DFT results

PdAu (R-3m), Hg_Au, on 1 of 16 sublattice sites | WC | density of electronic states g(E) within roughly 0.4 eV on either side of the Fermi level: 0.599 states/eV per atom
CdZnO2 (R3m) | CHGNet 0.3.0 (machine-learned potential) | volume: 14.7 Å³/atom
chalcopyrite copper aluminum diselenide, (110) surface, t_film = 3.9 Å | PET-OMat-S (machine-learned potential) | surface energy γ: 0.29 J/m2
PtAu (P4/mmm) | CHGNet 0.3.0 (machine-learned potential) | Debye temperature ΘD from the average sound velocity: 155.0 K
wurtzite AlP (P63mc) | PBE+D3 | calculated energy gap: 2.00 eV [measured: AlP (F-43m): band gap 2.45 eV (300 K)]
TaSSe (R3m), freestanding sheet, 3 layers thick | PBE+D3(BJ) | ⟨dNN⟩: 2.512 Å | geometric thickness (center to center of the outermost atoms): 15.54 Å | average interlayer spacing: 6.144 Å
Pb2SnTiO6 (P4mm), V_Pb⁰, 40 atoms per supercell, pure elements as reference | DFT-PBEsol | formation energy: 4.41 eV
Ti4C3N (R-3m), (11-20) surface, t_film = 4.5 Å | DFT-PBE | density of electronic states g(E) within roughly 0.2 eV on either side of the Fermi level: 0.502 states/eV per atom
rubidium graphite (P6/mmm), (10-10) surface, t_film = 12.9 Å | PET-MAD-S 1.6 (machine-learned potential) | surface energy γ: 2.62 J/m2
rock-salt magnesium sulfide, (001) surface, t_film = 13.1 Å | LDA (VWN) (remark: doubtful: it includes the strain energy of another functional's geometry) | surface energy γ: 0.60 J/m2
Si2CO6 (C2), Si_C⁰, supercell size: 36 atoms | PBE0@PBE | calculated largest energy gap near the Fermi level: 9.188 eV | calculated E_gap (HOMO-LUMO): 9.188 eV
gallium bismuthide, (110) slab, roughly 11 Å in thickness, outermost Bi sites occupied by P | DFT-r2SCAN (remark: doubtful) | density of electronic states g(E) within roughly 0.2 eV on either side of the Fermi level: 0.079 states/eV per atom